formula & symmetry & system & method & result \\
\hline
AlNb$_4$C$_2$P & P$\bar{6}$m2, #187 & Hg-on-Al substitution (HgAl), 1 in every 4 substituted & LDA & average DOS within approximately ±0.4 eV of the Fermi level 0.397 states/eV per atom \\
ZrIn$_3$Y$_3$Te$_8$ & R$\bar{3}$m, #166 & neutral Zr antisite on the In site (ZrIn), vs. pure elements, 30 atoms/cell & MACE-MPA-0 (machine-learned potential) & defect formation energy 0.99 eV \\
Pt$_2$FeV & Pmmn, #59 & - & PBEsol+DMFT & maximum PM-phase persistent d-shell moment 2.024 μB; largest instantaneous d-electron local moment 2.485 μB \\
Co$_2$AsO$_4$Cl & P2$_1$/m, #11 & Mo-on-As substitution (MoAs), 1 in every 4 substituted & r2SCAN+rVV10 & M$_{tot}$ per cell 23 μB; largest on-site spin moment 2.584 μB \\